DFT results

When the reaction O-H* + Hf(NMe2)4 → O-Hf(NMe2)3* + HNMe2 (Hf(NMe2)4 = tetrakis(dimethylamido)hafnium) on (001)-oriented monoclinic HfO2 with an aminated surface of 3.8 NH2 bridges and 3.8 OH bridges per nm² (1.06 nm² cell) is calculated with ωB97M-V//r2SCAN+rVV10 (remark: r2SCAN+rVV10 missed its lab check on barriers; a lower path may exist; crowded by its periodic images; the slab has a lower form), the activation energy from the adsorbed state is 0.42 eV and the apparent barrier (transition state vs. separated reactants) is -1.44 eV. When the reaction Ru(tmm)(CO)3 → Ru(tmm)(CO)2* + CO* (Ru(tmm)(CO)3 = tricarbonyl(trimethylenemethane)ruthenium) at a full inhibitor layer of phenylphosphonic acid (bound by PhPO3H2 → PC6H6O3* + ½ H2; 4.5 per nm²) on TiN(100) (clean surface) (1.78 nm² cell) is calculated with rev-vdW-DF2//r2SCAN+rVV10 (remark: not checked against measurements; from a constrained structure, not a true saddle), the apparent barrier (transition state vs. separated reactants) is 4.28 eV and the ETS(inhibited) − ETS(uninhibited), each at its best site is 4.58 eV.